With RPBE, we obtain for O vacancy near the amorphous Al₂O₃/amorphous InGaZn₄O₇ interface (6.7 Å into the amorphous InGaZn4O7 from interface 2, total charge 0, reaction: the O vacancy + H2 → 2 H on its cations) (remark: one path at one site in one model; not checked against measurements) an Ea,fwd of 0.76 eV.